Computed values

PBE predicts that CsGeI2Br (space group Pmmm) (+2% uniaxial strain along [100]) has a hole eff. mass (directional harmonic avg.) of 0.370 m₀, an elastic strain energy of 1.170 meV/atom and a uniaxial stress (+ tensile, − compressive) of 0.482 GPa.
LDA gives BaCd2P2 (space group P-3m1) (+0.8% biaxial strain in the (0001) plane) a hole eff. mass (directional harmonic avg.) of 0.150 m₀, an elastic strain energy of 1.168 meV/atom and a mean in-plane normal stress in the tension-positive convention of 1.045 GPa.
PBE gives NbO4Sc (space group P-4m2, #115) a hole eff. mass (directional harmonic avg.) of 1.294 m₀.
r²SCAN+D3(BJ) gives ClS (space group Aea2, #41) (remark: doubtful) a hole eff. mass (directional harmonic avg.) of 3.884 m₀.
PBEsol gives CCsNTe (space group Pnma, #62) (remark: doubtful) a hole eff. mass (directional harmonic avg.) of 1.637 m₀.
optB86b-vdW gives AuHO (space group Aem2, #39) (-0.8% isotropic strain within the (100) plane) (remark: doubtful: the gap is so narrow that the bands may be inverted) a hole eff. mass (directional harmonic avg.) of 0.456 m₀.
PBEsol predicts that Ag6GeMoS8 (space group Pm, #6) (remark: doubtful) has a hole eff. mass (directional harmonic avg.) of 0.739 m₀.
PBE gives rhombohedral Al4C3 (space group R-3m, #166) (+4.5% isotropic strain within the (0001) plane) a hole eff. mass (directional harmonic avg.) of 0.642 m₀, an elastic strain energy of 54.40 meV/atom and a mean in-plane normal stress in the tension-positive convention of 15.15 GPa.
PBE gives TlF (space group Pm-3m) (remark: doubtful) a hole eff. mass (directional harmonic avg.) of 0.283 m₀.
PBE gives BaCO3 (space group Pnma, #62) a hole eff. mass (directional harmonic avg.) of 2.250 m₀.
r2SCAN predicts that Cd2ZnSe3 (space group Imm2) (on the lattice of Cd2ZnS3) has a hole eff. mass (directional harmonic avg.) of 0.261 m₀.
LDA predicts that Ga3InS4 (space group P3m1, #156) has a hole eff. mass (directional harmonic avg.) of 0.355 m₀.
PBE gives Cd2S5SeTe2Zn6 (space group Cmm2, #35) (+2% isotropic strain within the (001) plane) a hole eff. mass (directional harmonic avg.) of 0.295 m₀, an elastic strain energy of 3.619 meV/atom and a mean in-plane normal stress in the tension-positive convention of 1.265 GPa.
GFN1-xTB (tight binding) predicts that C7HfSi6 (space group R3m, #160) (remark: doubtful) has a hole eff. mass (directional harmonic avg.) of 3.375 m₀.
r2SCAN predicts that As2MgO8Si (space group Amm2, #38) (uniaxial strain ∥ [010]: +2%, transverse dimensions constant) (remark: doubtful) has a hole eff. mass (directional harmonic avg.) of 2.714 m₀.
PBEsol gives KScSn2O6 (space group P4/mmm) a hole eff. mass (directional harmonic avg.) of 1.464 m₀.